PBE0-D3(BJ)//ωB97X-D3(BJ) run on gaseous Mo(NH2NH)Cl3 (remark: the singlet is spin-contaminated, so the true gap may be twice this) finished: energy of the singlet relative to the triplet = 33.6 kJ/mol